Computed values

Q: What does RPBE-D3//r2SCAN+rVV10 give for NH₂ on dried a-SiO₂, free OH density 1.4 × 10¹⁴ cm⁻², with strained, exposed Si (coverage 0.69 per nm², intact) (remark: the same calculation in r2SCAN+rVV10 missed its lab check; one small patch, and a learned potential made the glass; the surface is metastable, as it has a lower form)?
A: The adsorption energy (negative if bound) is -1.41 eV.